We ran DFT (r2SCAN) on Y3MnS6 in Cmc21 and found that its nearest neighbours (Mn–S) is 2.26 Å and its nearest neighbours (Y–S) is 2.67 Å. We ran r2SCAN+rVV10 on Ba12 Fe1 S20 Si3 in Pm and found that its nearest neighbours (Si–S) is 2.10 Å, its nearest neighbours (Fe–S) is 2.20 Å, its nearest neighbours (Ba–S) is 3.02 Å and its nearest neighbours (S–S) is 3.06 Å. We ran DFT (r2SCAN) on LuNpPO in Pmc21 and found that its nearest neighbours (Lu–O) is 2.17 Å, its nearest neighbours (Np–O) is 2.35 Å and its nearest neighbours (Lu–P) is 2.65 Å. When CeCl2F in C2/c is calculated with r2SCAN+U, the nearest neighbours (Ce–F) is 2.27 Å and the nearest neighbours (Ce–Cl) is 2.93 Å. When LiH2AsO4 in Pna21 is calculated with DFT (r2SCAN), the nearest neighbours (H–O) is 1.02 Å, the nearest neighbours (As–O) is 1.65 Å and the nearest neighbours (Li–O) is 1.95 Å. When Au1 La3 Ru1 in Pnma is calculated with DFT (r2SCAN), the nearest neighbours (La–Ru) is 2.49 Å and the nearest neighbours (La–Au) is 3.16 Å. We ran r2SCAN+rVV10 on Be2 Cs2 Hg1 I6 in P-1 and found that its nearest neighbours (Be–I) is 2.37 Å and its nearest neighbours (Cs–Hg) is 3.78 Å. We ran DFT (r2SCAN) on TaPdCu4 in F-43m and found that its nearest neighbours (Cu–Cu) is 2.38 Å, its nearest neighbours (Pd–Cu) is 2.80 Å and its nearest neighbours (Ta–Cu) is 2.80 Å. When Au3 Ca4 Sn1 in Pmm2 is calculated with DFT (r2SCAN), the nearest neighbours (Au–Au) is 2.90 Å, the nearest neighbours (Au–Sn) is 2.96 Å, the nearest neighbours (Ca–Au) is 3.08 Å and the nearest neighbours (Ca–Sn) is 3.16 Å. When ScMn3Si2 in P6/mmm is calculated with DFT (r2SCAN), the nearest neighbours (Mn–Si) is 2.42 Å and the nearest neighbours (Sc–Si) is 2.98 Å. When Cs2 Na2 Se4 Th1 in C2/m is calculated with r2SCAN+rVV10, the nearest neighbours (Na–Se) is 2.76 Å, the nearest neighbours (Th–Se) is 2.92 Å and the nearest neighbours (Cs–Se) is 3.61 Å. We ran DFT (r2SCAN) on F3 Fr3 H12 N4 in I-43d and found that its nearest neighbours (N–H) is 1.02 Å, its nearest neighbours (H–F) is 1.96 Å and its nearest neighbours (Fr–F) is 3.20 Å. We ran r2SCAN+rVV10 on Mg1 Na1 Sb1 Te3 in P2_1/m and found that its nearest neighbours (Mg–Te) is 2.78 Å, its nearest neighbours (Sb–Te) is 2.84 Å and its nearest neighbours (Na–Te) is 3.27 Å. We ran DFT (r2SCAN) on Zr4AuC2Sb in P-6m2 and found that its nearest neighbours (Zr–C) is 2.32 Å, its nearest neighbours (Zr–Au) is 2.95 Å and its nearest neighbours (Zr–Sb) is 3.03 Å. When Pd3Sb2S2 in I213 is calculated with DFT (r2SCAN), the nearest neighbours (Pd–S) is 2.34 Å and the nearest neighbours (Pd–Sb) is 2.71 Å. When K2 O6 Rb3 Te1 in C2/m is calculated with DFT (r2SCAN), the nearest neighbours (Te–O) is 1.95 Å, the nearest neighbours (K–O) is 2.73 Å and the nearest neighbours (Rb–O) is 2.75 Å. When Pd5 Zn1 in P-62m is calculated with DFT (r2SCAN), the nearest neighbours (Pd–Pd) is 2.71 Å and the nearest neighbours (Pd–Zn) is 2.74 Å. When Au1 Ga2 Sc2 in P4/mbm is calculated with DFT (r2SCAN), the nearest neighbours (Ga–Ga) is 2.50 Å, the nearest neighbours (Au–Ga) is 2.60 Å and the nearest neighbours (Sc–Ga) is 2.80 Å. When Au3 Ca1 Pd2 in P6/mmm is calculated with DFT (r2SCAN), the nearest neighbours (Au–Au) is 2.73 Å, the nearest neighbours (Pd–Au) is 2.77 Å and the nearest neighbours (Ca–Pd) is 3.15 Å. When Au1 Ba2 Pd4 Sb3 in P-4m2 is calculated with DFT (r2SCAN), the nearest neighbours (Pd–Sb) is 2.68 Å, the nearest neighbours (Pd–Au) is 2.72 Å and the nearest neighbours (Ba–Au) is 3.53 Å. When As3 Li1 Si2 in Cc is calculated with DFT (r2SCAN), the nearest neighbours (Si–As) is 2.30 Å and the nearest neighbours (Li–As) is 2.44 Å. We ran DFT (r2SCAN) on K2ZrTeO6 in Fm-3m and found that its nearest neighbours (Te–O) is 1.93 Å, its nearest neighbours (Zr–O) is 2.09 Å and its nearest neighbours (K–O) is 2.84 Å. We ran DFT (r2SCAN) on Cr5 Fe3 in Cmmm and found that its nearest neighbours (Fe–Fe) is 2.45 Å, its nearest neighbours (Cr–Fe) is 2.50 Å and its nearest neighbours (Cr–Cr) is 2.56 Å. We ran r2SCAN+rVV10 on TlReCl6 in R-3 and found that its nearest neighbours (Re–Cl) is 2.31 Å and its nearest neighbours (Tl–Cl) is 3.33 Å. When Eu3 F10 Rb1 in Fm-3m is calculated with DFT (r2SCAN), the nearest neighbours (Eu–F) is 2.26 Å and the nearest neighbours (Rb–F) is 2.84 Å. We ran r2SCAN+rVV10 on Cl3 Gd1 La1 in C2/m and found that its nearest neighbours (Gd–Cl) is 2.74 Å and its nearest neighbours (La–Cl) is 2.90 Å. When Nb2 Ta1 Ti1 in P4/mmm is calculated with DFT (r2SCAN), the nearest neighbours (Ta–Nb) is 2.84 Å and the nearest neighbours (Ti–Nb) is 2.87 Å. When Ti3TaPd2 in P4/mmm is calculated with DFT (r2SCAN), the nearest neighbours (Ti–Pd) is 2.70 Å and the nearest neighbours (Ti–Ta) is 2.85 Å. We ran DFT (r2SCAN) on BaCrTeO6 in C2 and found that its nearest neighbours (Cr–O) is 1.85 Å, its nearest neighbours (Te–O) is 1.92 Å and its nearest neighbours (Ba–O) is 2.68 Å. We ran r2SCAN+rVV10 on Ce1 Rb4 Te8 U3 in R-3m and found that its nearest neighbours (U–Te) is 3.19 Å, its nearest neighbours (Ce–Te) is 3.21 Å and its nearest neighbours (Rb–Te) is 3.62 Å. When Br6 Cs1 H1 Pu1 in P1 is calculated with r2SCAN+rVV10, the nearest neighbours (H–Br) is 1.54 Å, the nearest neighbours (Pu–Br) is 2.69 Å and the nearest neighbours (Cs–Br) is 3.65 Å. When C3 Ga2 N3 V8 in P-3m1 is calculated with DFT (r2SCAN), the nearest neighbours (V–C) is 1.98 Å, the nearest neighbours (V–N) is 2.01 Å and the nearest neighbours (V–Ga) is 2.70 Å.